First-principles data

* gas-phase reaction BCl2(OiPr) → BHCl2 + Me2CO: transition-state theory on ωB97M-V//PBE0-D3(BJ) (remark: not checked against measurements) common logarithm of the unimolecular rate coefficient in the high-pressure limit (s⁻¹), 200 °C -9.5, common logarithm of the unimolecular rate coefficient in the high-pressure limit (s⁻¹), 300 °C -5.5, common logarithm of the unimolecular rate coefficient in the high-pressure limit (s⁻¹), 400 °C -2.7
* bixbyite indium(III) oxide, Li interstitial, q = +1: DFT-HSE06 Li self-force constant along the softest principal axis 4.0 eV/Å², on-site IFC of Li (intermediate axis) 8.1 eV/Å², on-site force constant of Li along the stiffest direction 10.1 eV/Å²
* 4H-SiC(0001), with one H on each top Si atom, after replacing 9.2 H per nm² by F, reaction H(surface) + 1/2 F2(g) → F(surface) + 1/2 H2(g), 0.98 nm² cell: r2SCAN+rVV10 (remark: this method missed its lab check on metals; a rebuilt layer, which a real surface needn't reach; on the hexagonally stacked one of this polytype's two terraces) mean ΔE_rxn from zero up to this coverage -4.20 eV
* gaseous Mg(SH), name: (sulfanyl)magnesium: binary-encounter-Bethe (BEB) theory on Hartree-Fock orbitals with an ωB97M-V threshold (remark: not checked against measurements) electron-impact ionization rate constant (Maxwellian EEDF, T_e = 2 eV) 1.1e-15 m³/s, electron-impact ionization rate constant (Maxwellian EEDF, T_e = 3 eV) 5.7e-15 m³/s, electron-impact ionization rate constant (Maxwellian EEDF, T_e = 5 eV) 2.4e-14 m³/s, electron-impact ionization rate constant (Maxwellian EEDF, T_e = 10 eV) 8.7e-14 m³/s
* bare C54-TiSi2(001), C atom (bonded to 3 H and In, and to Ti of the surface) of intact adsorbed InMe3, coverage 0.64 per nm²: r2SCAN ΔSCF on r2SCAN+rVV10 geometries (remark: not checked against measurements; the thin slab distorts; the surface is metastable, as it has a lower form; at best metastable, as a reacted form is lower) shift in carbon 1s binding energy from that of carbon bonded to 3 H and In in trimethylindium vapour, on adding the work function of the surface without the adsorbate -2.03 eV, initial-state part of the C 1s shift (relative to C bonded to 3 H and In in gaseous InMe3, after adding the adsorbate-free surface's work function) 0.43 eV, final-state (screening) part of the C 1s shift (relative to C bonded to 3 H and In in gaseous InMe3, after adding the adsorbate-free surface's work function) -2.46 eV
* NiAl (Pm-3m), In migration by the vacancy mechanism, on Al's site, paired with a vacancy of Al: DFT-r2SCAN Q_Bader(In), lowest-energy state 0.27 e, magnetic moment of In in the lowest-energy state 0.0 μB, relaxation volume Ω_rel of the lowest-energy state 0.0 Å3, shortest In–Ni interatomic distance in the most stable configuration 2.53 Å, shortest In–Al interatomic distance in the most stable configuration 2.81 Å
* 2H-MoSe₂ (P63/mmc) doped on the Mo site to V/(V + Mo) = 12.5% (2.0×10²¹ cm⁻³), layered bulk, neutral dopants in a periodic supercell, undoped r2SCAN+rVV10 lattice parameters, without SOC: LAK on r2SCAN+rVV10 geometries (remark: the same calculation in HSE06 missed its lab check) calculated change in E_g on adding as many holes to the undoped host in jellium 0.002 eV
* hydroxylated β-Ga2O3(010), with 5.8 terminal OH and 5.8 bridging OH per nm², etch step *Ga + *OH + HCl(g) → *Ga-Cl + H2O(g) (HCl turning OH into H2O), 1.37 nm² cell: r2SCAN+rVV10 slab HOMO energy vs. vacuum before the reaction step -6.92 eV, vacuum-referenced lowest unoccupied eigenvalue of the slab prior to the step -3.52 eV, highest occupied energy level of the slab relative to vacuum after the reaction step and removal of any gaseous product -7.42 eV, position of the slab's lowest empty electronic level after the step and loss of any gaseous product (vacuum level set to zero) -4.09 eV